DFT results

When a pair made of a native O interstitial and Si incorporated on the La sublattice in hexagonal La2O3 (charge 0, spin 1/2, about C1 symmetry, nucleus: O with 4 La at 2.31 to 2.54 Å, part of the defect, 5.75 Å from the atom with the most spin) is calculated with hybrid DFT (HSE06) (remark: this charge is never the stable one), the ¹⁷O A-tensor eigenvalue of smallest magnitude is 0.05 MHz, the ¹⁷O HFC principal value Aii (second largest in magnitude) is 0.08 MHz, the ¹⁷O A-tensor eigenvalue of largest magnitude is -0.14 MHz and the core-polarisation term of the isotropic ¹⁷O HFCC is 0.01 MHz.